{"compound": "(210)-oriented Zn₄SeS₃ surface", "space_group": "P-43m, #215", "method": "r²SCAN", "surface energy σ [J m⁻²]": 0.87}
{"compound": "Ba₃SrSnO₆", "space_group": "R-3c, #167", "method": "r²SCAN", "volume per atom [Å3/atom]": 17.5}
{"compound": "TlSbSeS", "space_group": "P-1, #2", "method": "r2SCAN+rVV10", "volume per atom [Å3/atom]": 28.2}
{"compound": "(112)-oriented Mg₇Pt₂Au₂ surface", "space_group": "I4/mmm, #139", "method": "r²SCAN", "work function Φ [eV]": 3.96}
{"compound": "K2Sn2S3", "space_group": "I213", "method": "r2SCAN+rVV10", "volume per atom [Å3/atom]": 31.2}
{"compound": "Sr3(BO3)2", "space_group": "R-3c", "method": "a search for surface states (r2SCAN)", "theoretical energy by which filled surface states extend into the bandgap [eV]": 0.28}
{"compound": "Ti5CN4", "space_group": "R-3m", "method": "r²SCAN", "calculated density [g/cm3]": 5.31, "decomposition energy (negative if stable) [meV atom⁻¹]": 11, "cohesive energy Ec [eV/atom]": 6.78, "electronic density of states at the Fermi level N(EF) [per eV per atom]": 0.39}
{"compound": "(-211)-oriented Fe₄Ni₃ surface", "space_group": "P-1, #2", "method": "r²SCAN", "work function Φ [eV]": 4.90}